Calculations on trigonal GaCsPH (P3m1) with evGW@r2SCAN yield a calculated min. direct gap of 2.910 eV.

With HSE, we obtain for rhombohedral AgBa2Sb (R3m) a calculated min. direct gap of 1.127 eV.

With mTASK, we obtain for monoclinic TeCl3 (Cm) (at p = 2 GPa) a calculated min. direct gap of 3.712 eV.

With HSE, we obtain for orthorhombic GeSSe (I2_12_12_1) a calculated min. direct gap of 3.026 eV.

Calculations on monoclinic Hg3Mg3Se2S4 (Cm) (in the unit cell of Cd3Hg3Se2S4) with LDA yield a calculated min. direct gap of 0.560 eV.

Calculations on tetragonal TiAg2BeSe4 (I-4) (at p = 3 GPa) with LDA yield a calculated min. direct gap of 1.305 eV.

As measured, unstrained LiTaO3 (R3c) has a smallest direct gap of 4.9 eV (298 K). With evGW0@r2SCAN, we obtain for ferroelectric LiTaO3 (R3c) (-1.6% biaxial strain in the (10-10) plane) a calculated min. direct gap of 5.976 eV.

Calculations on trigonal Al2InAsP2 (P3m1) with QSGW yield a calculated min. direct gap of 2.886 eV.

Measurements on InAgS2 (chalcopyrite, I-42d) find a band gap of 1.9 eV (298 K, low-temperature form). With DD-RSH-CAM, we obtain for trigonal InAgS2 (P3m1) a calculated min. direct gap of 2.026 eV.

Calculations on In2Al2NSb3 (Amm2) with r²SCAN (remark: doubtful: the gap is so narrow that the bands may be crossed or inverted) yield a calculated min. direct gap of 0.510 eV.

As measured, unstrained PbS (rocksalt, Fm-3m) has a smallest direct gap of 0.41 eV (300 K, direct). With HSE, we obtain for galena (PbS) (+3% [110]/[001] shear strain) a calculated min. direct gap of 0.769 eV.

Calculations on orthorhombic CuRb3I2 (Immm) (+1% (001) biaxial strain) with GGA-PBEsol yield a calculated min. direct gap of 2.403 eV.